Calculated properties

[PBEsol] Fe6AlGaGe4 (space group Immm): alloy formation enthalpy from the P6/mmm parent compounds Fe3GaGe2 and Fe3AlGe2 = -0.542 meV atom⁻¹, polycrystalline Poisson's ratio ν (Hill average) = 0.266, vL (polycrystal) = 6.277 km/s, vt (polycrystal) = 3.546 km/s, Debye temperature (elastic) = 488.5 K